{"formula": "CH3C adlayer on Al-terminated NiAl(100)", "case": "slab cell with a surface area of 1.0 nm²", "xc": "rev-vdW-DF2", "surface work function at 1.0 adsorbates/nm² [eV]": 4.07, "average net Bader charge on each adsorbate at 1.0 nm^-2 [e]": -2.09, "surface work function at 2.0 adsorbates/nm² [eV]": 3.93, "average net Bader charge on each adsorbate at 2.0 nm^-2 [e]": -2.12, "surface work function at 3.0 adsorbates/nm² [eV]": 3.81, "average net Bader charge on each adsorbate at 3.0 nm^-2 [e]": -2.12}